{"formula": "orthorhombic Ti-Ni compound TiNi5", "sg": "Cmmm", "case": "-3% uniaxial strain parallel to [001]", "xc": "HSE06", "volume per atom [Å^3/atom]": 11.0}
{"formula": "monoclinic hafnium zirconium titanium sulfide (HfZrTiS6)", "sg": "Cm", "case": "+1.2% uniaxial strain parallel to [010]", "xc": "r2SCAN+D3(BJ)", "volume per atom [Å^3/atom]": 21.6}
{"formula": "orthorhombic scandium hafnium carbide (Sc2HfC2)", "sg": "Immm", "xc": "PBEsol", "volume per atom [Å^3/atom]": 14.9}
{"formula": "In4Se3S", "sg": "R3m", "case": "at 2 GPa", "xc": "rVV10", "volume per atom [Å^3/atom]": 28.1}